According to r²SCAN, CaSc4Pd5 (space group #123) has a minimum Sc–Pd interatomic distance of 2.76 Å and a minimum Ca–Pd interatomic distance of 3.15 Å.

At the r2SCAN+U+rVV10 level, K3NaVBr6 (space group #166) shows a minimum V–Br interatomic distance of 2.67 Å, a minimum Na–Br interatomic distance of 2.93 Å and a minimum K–Br interatomic distance of 3.22 Å.

At the r²SCAN level, NaSb3O4Br2 (space group #38) shows a minimum Sb–O interatomic distance of 2.13 Å, a minimum Na–O interatomic distance of 2.46 Å and a minimum Na–Br interatomic distance of 3.13 Å.

According to r2SCAN+U, K2MnF5 (space group #15) has a minimum Mn–F interatomic distance of 1.85 Å and a minimum K–F interatomic distance of 2.58 Å.

According to r²SCAN, Ba2AgIn3 (space group Cm) has a minimum Ag–In interatomic distance of 2.94 Å, a shortest In–In bond length of 3.02 Å, a minimum Ba–In interatomic distance of 3.47 Å and a minimum Ba–Ag interatomic distance of 3.52 Å.

At the r²SCAN level, Ta3Co4B7 (space group #63) shows a shortest B–B bond length of 1.73 Å, a minimum Co–B interatomic distance of 2.02 Å and a minimum Ta–B interatomic distance of 2.38 Å.

At the r2SCAN+rVV10 level, KPdSb2 (space group #160) shows a minimum Pd–Sb interatomic distance of 2.69 Å and a minimum K–Sb interatomic distance of 3.48 Å.

According to r2SCAN+U, Sr4Ti3MoO12 (space group #12) has a minimum Ti–O interatomic distance of 1.92 Å, a minimum Mo–O interatomic distance of 1.98 Å and a minimum Sr–O interatomic distance of 2.67 Å.

According to r²SCAN, LaRu4B4 (space group #86) has a shortest B–B bond length of 1.80 Å, a minimum Ru–B interatomic distance of 2.13 Å and a minimum La–B interatomic distance of 2.96 Å.

At the r2SCAN+rVV10 level, InSnSe2 (space group #107) shows a minimum In–Se interatomic distance of 2.79 Å and a minimum Sn–Se interatomic distance of 2.81 Å.

According to r2SCAN+rVV10, Mg2BeCl6 (space group #15) has a minimum Be–Cl interatomic distance of 2.03 Å and a minimum Mg–Cl interatomic distance of 2.34 Å.

At the r2SCAN+rVV10 level, FrH4I3 (space group C2/m) shows a shortest H–H bond length of 0.75 Å, a shortest I–I bond length of 2.95 Å and a minimum Fr–H interatomic distance of 3.42 Å.